Calculated properties

When monoclinic InAsS<sub>2</sub> in C2/m is calculated with PET-OMat-S (machine-learned potential) (remark: without LO-TO splitting), the top zone-centre optical mode is 353 1/cm.

We ran PET-OMat-S (machine-learned potential) on rhombohedral HoKSe<sub>2</sub> in R-3m (remark: without LO-TO splitting) and found that its top zone-centre optical mode is 172 1/cm.

When orthorhombic OsP<sub>4</sub> in C222<sub>1</sub> is calculated with PBEsol (remark: without LO-TO splitting), the top zone-centre optical mode is 536 1/cm.

We ran PBEsol on KUF6 in R-3 (remark: without LO-TO splitting) and found that its top zone-centre optical mode is 593 1/cm.

When cubic NaNbO<sub>3</sub> in Pm-3m (8 GPa) is calculated with HSE06 (remark: without LO-TO splitting), the top zone-centre optical mode is 588 1/cm.

When trigonal Ni<sub>2</sub>Au<sub>4</sub>Cu<sub>3</sub>Sn<sub>3</sub> in P3m1 is calculated with PET-OMat-S (machine-learned potential) (remark: without LO-TO splitting), the top zone-centre optical mode is 205 1/cm.

When triclinic C<sub>4</sub>H<sub>4</sub>GaI<sub>3</sub>N<sub>2</sub> in P-1 (2 GPa) is calculated with rVV10 (remark: without LO-TO splitting), the top zone-centre optical mode is 3119 1/cm.

We ran PBEsol on triclinic InB<sub>3</sub>SbAs<sub>3</sub> in P1 (remark: without LO-TO splitting) and found that its top zone-centre optical mode is 643 1/cm.

We ran MACE-MPA-0 (machine-learned potential) on tetragonal Sc<sub>2</sub>BC<sub>2</sub> in I4/mmm (+0.75% biaxial strain parallel to (001)) (remark: without LO-TO splitting) and found that its top zone-centre optical mode is 1326 1/cm.

We ran PBEsol on rhombohedral Na<sub>5</sub>AuAs<sub>2</sub> in R-3m (remark: without LO-TO splitting) and found that its top zone-centre optical mode is 209 1/cm.

We ran PET-OMat-S (machine-learned potential) on orthorhombic Ti<sub>2</sub>Fe<sub>2</sub>Ir<sub>4</sub>CoNi<sub>3</sub>Ga<sub>4</sub> in Fmm2 (remark: without LO-TO splitting) and found that its top zone-centre optical mode is 310 1/cm.

When hexagonal Nb<sub>2</sub>AlN in P6<sub>3</sub>/mmc is calculated with PBEsol (remark: without LO-TO splitting), the top zone-centre optical mode is 624 1/cm.

When rhombohedral Cu<sub>2</sub>AlInO<sub>4</sub> in R-3m is calculated with CAM-B3LYP (remark: without LO-TO splitting), the top zone-centre optical mode is 812 1/cm.

When orthorhombic RuPd<sub>3</sub>Ni<sub>2</sub>Si<sub>3</sub> in Amm2 is calculated with PBEsol (remark: without LO-TO splitting), the top zone-centre optical mode is 413 1/cm.

We ran PBEsol on orthorhombic BaSrTi<sub>2</sub>O<sub>6</sub> in Pmm2 (remark: without LO-TO splitting) and found that its top zone-centre optical mode is 768 1/cm.

When Sc6As3Sb2Bi in C2/m is calculated with SevenNet-0 (machine-learned potential) (remark: without LO-TO splitting), the top zone-centre optical mode is 199 1/cm.

We ran rVV10 on triclinic C<sub>26</sub>H<sub>18</sub>Se<sub>2</sub> in P-1 (remark: doubtful: the cell isn't fully relaxed; without LO-TO splitting) and found that its top zone-centre optical mode is 3127 1/cm.

We ran CHGNet 0.3.0 (machine-learned potential) on tetragonal Ca<sub>3</sub>Mo<sub>2</sub>O<sub>7</sub> in I4/mmm (remark: without LO-TO splitting) and found that its top zone-centre optical mode is 615 1/cm.

We ran HSE06 on tetragonal SrAgAs in I4<sub>1</sub>md (remark: without LO-TO splitting) and found that its top zone-centre optical mode is 194 1/cm.

We ran PBEsol on Hf6CoTe2 in P-62m (remark: without LO-TO splitting) and found that its top zone-centre optical mode is 215 1/cm.

We ran EAM (force field) on trigonal Pt<sub>7</sub>Pd<sub>2</sub> in P-31m (remark: without LO-TO splitting) and found that its top zone-centre optical mode is 185 1/cm.

We ran PET-MAD-S 1.6 (machine-learned potential) on LaZnHfAs3 in P21/m (remark: without LO-TO splitting) and found that its top zone-centre optical mode is 225 1/cm.

When In2ScB2N5 in Cm is calculated with PET-MAD-S 1.6 (machine-learned potential) (remark: without LO-TO splitting), the top zone-centre optical mode is 1025 1/cm.

When rhombohedral Pd<sub>3</sub>AuSn<sub>2</sub>Sb<sub>6</sub> in R-3 is calculated with MACE-MPA-0 (machine-learned potential) (remark: without LO-TO splitting), the top zone-centre optical mode is 174 1/cm.